Computed values

According to GGA-PBEsol, KAgCl2 (Cm) has a mean distance between the potassium site and the 4 closest atoms of 2.923 Å.